DFT results

Q: What does rev-vdW-DF2 give for TiTa (Cmmm)?
A: The V/N is 17.4 A^3/atom.